DFT results

formula	case	functional	remark	result
slab model of the tetragonal Hf0.5Zr0.5O2 (001) surface (P42/nmc, free-standing, 6 cation layers)	Miller indices referred to a 3.6 × 3.6 × 5.2 Å cell, alternating Hf and Zr planes, 2 HF adsorbed per 26 Å² cell on each surface	PBEsol on r2SCAN+rVV10 geometries	not checked against measurements; it may have no barrier to the lower form; sensitive to the arrangement of H; only metastable	magnitude of the difference between its faces' vacuum levels 0.00 eV
a free-standing (001) film of 6 cation layers cut from anatase (I41/amd) TiO2	2×2 cell, with 1 H2O taken up on each face per 57 Å² cell	r2SCAN+rVV10	not checked against measurements; sensitive to the arrangement of H	magnitude of the difference between its faces' vacuum levels 0.00 eV; change in ionisation energy from the bare film (from the bulk band edge, mean of both faces) -0.13 eV
a free-standing (10-10) film of 12 cation layers cut from α (corundum, R-3c) Al2O3	indexed on a 4.8 × 4.8 × 13.0 Å cell, with 3 H2O taken up on each face per 62 Å² cell	r2SCAN+rVV10	not checked against measurements; sensitive to the arrangement of H	magnitude of the difference between its faces' vacuum levels 0.00 eV
freestanding ZrO2 membrane with (010) faces and 8 cation layers, derived from the polar oIII polymorph (Pca2_1)	polarization along c, H2O adsorbed on both sides, 2 per side per 27 Å² surface cell	LDA on r2SCAN+rVV10 geometries	not checked against measurements; sensitive to the arrangement of H	magnitude of the difference between its faces' vacuum levels 0.00 eV
substrate-free HfO2 film 8 cation layers thick, cut parallel to the (-101) plane of the monoclinic P21/c crystal	surface loading of 1 NH3 for every 35 Å² of each face	LDA on r2SCAN+rVV10 geometries	not checked against measurements; sensitive to the arrangement of H	magnitude of the difference between its faces' vacuum levels 0.63 eV
(11-20) slab in vacuum with 10 cation layers cleaved from bulk wurtzite GaN (space group P6_3mc)	surface loading of 1 H2O for every 29 Å² of each face	PBEsol on r2SCAN+rVV10 geometries	not checked against measurements; sensitive to the arrangement of H	magnitude of the difference between its faces' vacuum levels 0.00 eV
free-standing rock-salt (Fm-3m) MgO(100) slab with 8 cation layers	2×2 lateral supercell (A = 35 Å²), top and bottom surfaces each carrying 5 H2O	r2SCAN+rVV10	not checked against measurements; some molecules are loosely bound and turn easily; sensitive to the arrangement of H	magnitude of the difference between its faces' vacuum levels 0.00 eV; change in ionisation energy from the bare film (from the bulk band edge, mean of both faces) -0.89 eV
(100)-oriented freestanding β-Ga2O3 (C2/m) film 6 cation layers thick	indexed on a 12.2 × 3.0 × 5.8 Å cell, 2×1 cell, with 2 × (O replaced by NH) on each face per 35 Å² cell	r2SCAN+rVV10	not checked against measurements; sensitive to the arrangement of H	magnitude of the difference between its faces' vacuum levels 0.00 eV; change in ionisation energy from the bare film (from the bulk band edge, mean of both faces) -1.50 eV
(10-10) slab in vacuum with 6 cation layers cleaved from bulk wurtzite AlN (space group P6_3mc)	2×1 lateral supercell (A = 31 Å²), top and bottom surfaces each carrying 2 NH3	PBEsol on r2SCAN+rVV10 geometries	not checked against measurements; sensitive to the arrangement of H	magnitude of the difference between its faces' vacuum levels 0.00 eV